Calculated properties

1. Ga$_2$InIr$_2$ (P4/mbm, no. 127): DFT (r2SCAN) average interband contribution to Im(ε) in the 800–2500 nm range 40